First-principles data

Q: What does PBE+D3(BJ) give for a 2D sheet of Zr₂Se₃S (space group Cm, monoclinic) (2 ML)?
A: The ionization energy is 5.63 eV.

Task: estimate the HSE06@PBE result for the (112̄0) surface plane of Cd₂SSe (space group R3m, rhombohedral) (d_slab = 4.3 Å).
Answer: ionization energy 6.50 eV

Task: estimate the PBE0@PBE result for a 2D sheet of 1T-SnSe₂ (space group P3̄m1, trigonal) (5 ML).
Answer: ionization energy 6.64 eV

Task: estimate the DFT (r2SCAN) result for a 2D sheet of Al₂TeSe (remark: doubtful).
Answer: ionization energy 5.59 eV

Q: What does RPBE+D3 give for a 2D sheet of Sn₃SSe₅ (space group R3, rhombohedral) (layer number N = 1) (remark: doubtful)?
A: The ionization energy is 6.21 eV.

Q: What does DFT (r2SCAN) give for the (010) surface plane of Ga₂Al₂P₃As (space group Cm, monoclinic) (d_slab = 3.9 Å)?
A: The ionization energy is 5.97 eV.

Q: What does HSE06@PBE give for the (001) surface plane of alpha-cristobalite SiO₂ (d_slab = 8.8 Å)?
A: The ionization energy is 9.55 eV.
As measured, SiO2 (amorphous) has an ionisation energy of 9.4 eV.

Q: What does DFT-PBEsol give for the (100) surface plane of GeSiN₂O (space group P2₁, monoclinic) (d_slab = 9.6 Å)?
A: The ionization energy is 6.82 eV.